alpha-Si₃N₄ (P31c, trigonal), +2.4% uniaxial strain along [0001] by PBE -> hole mass (harmonic mean over directions) 1.520 m_e, uniaxial stress, positive in tension 8.905 GPa
Al₃PAs₂ (Imm2, orthorhombic) by r2SCAN -> hole mass (harmonic mean over directions) 0.301 m_e
PdAs2 (C2/c) by PBEsol -> hole mass (harmonic mean over directions) 0.377 m_e
Zn7Se2Te5 (R3m), -2.4% biaxial strain in the (0001) plane by PBE -> hole mass (harmonic mean over directions) 0.211 m_e, energy relative to the unstrained cell 10.56 meV/atom, mean in-plane stress, positive in tension -2.545 GPa
Bi₂Te₂Se, 2D form by PBE -> hole mass (harmonic mean over directions) 0.363 m_e
CsCdClI2 (Pmmm), +1% biaxial strain in the (010) plane, other dimensions held by PBE (remark: doubtful) -> hole mass (harmonic mean over directions) 0.656 m_e
InS, 2D form, -1.5% uniaxial strain in its plane, at right angles to a shortest lattice vector by PBE+SOC (remark: doubtful) -> hole mass (harmonic mean over directions) 3.791 m_e
SnSiC₂ (P6₃mc, hexagonal) by LDA -> hole mass (harmonic mean over directions) 0.482 m_e
In3BP4 (P-43m) by PBEsol (remark: doubtful) -> hole mass (harmonic mean over directions) 0.462 m_e
HfGeO₄ (P4̄m2, tetragonal) by PBE+U (remark: doubtful) -> hole mass (harmonic mean over directions) 1.720 m_e
Al₂InGaN₄ (P4/mmm, tetragonal), at 2 GPa by AM05 (remark: doubtful) -> hole mass (harmonic mean over directions) 0.434 m_e
Sn₂CdMgO₆ (R3, rhombohedral), +1.5% biaxial strain in the (10-10) plane by PBEsol+D3 -> hole mass (harmonic mean over directions) 2.165 m_e
Al₄YN₅ (R3̄m, rhombohedral) by PBEsol -> hole mass (harmonic mean over directions) 0.454 m_e
Al₄Se₃S (P3m1, trigonal) by r2SCAN+rVV10 -> hole mass (harmonic mean over directions) 0.538 m_e
HfSSe, sheet, +3.2% uniaxial strain along a shortest lattice vector by PBE -> hole mass (harmonic mean over directions) 0.212 m_e, energy relative to the unstrained cell 8.343 meV/atom, uniaxial stress, positive in tension 2.104 N/m
Sn₄S₇Se (P3m1, trigonal), +1.5% uniaxial strain along [0001] by r2SCAN+D3(BJ) -> hole mass (harmonic mean over directions) 0.552 m_e
MoWS₄, 2D form by GLLB-SC -> hole mass (harmonic mean over directions) 0.480 m_e
W2Se3Te (P3m1), -2% uniaxial strain along [11-20] by optB88-vdW -> hole mass (harmonic mean over directions) 1.057 m_e, energy relative to the unstrained cell 4.741 meV/atom, uniaxial stress, positive in tension -3.409 GPa
Al₂InScO₆ (R3, rhombohedral), -3% uniaxial strain along [0001] by WC -> hole mass (harmonic mean over directions) 0.933 m_e
BeZnSTe (Cm), -1.6% biaxial strain in the (001) plane by r2SCAN (remark: doubtful) -> hole mass (harmonic mean over directions) 0.335 m_e
AlNO4 (P3121), +1.5% shear strain between [0001] and [1-100] by GLLB-SC (remark: doubtful) -> hole mass (harmonic mean over directions) 6.123 m_e
PbCaF₄ (R3̄m, rhombohedral) by PBEsol -> hole mass (harmonic mean over directions) 5.188 m_e
CuAgCl₂ (R3̄m, rhombohedral) by GFN1-xTB (tight binding) (remark: doubtful) -> hole mass (harmonic mean over directions) 3.241 m_e
Mg₂GeSiN₄ (Pc, monoclinic), -0.75% uniaxial strain along [010] by PBE -> hole mass (harmonic mean over directions) 1.711 m_e, energy relative to the unstrained cell 0.471 meV/atom, uniaxial stress, positive in tension -1.656 GPa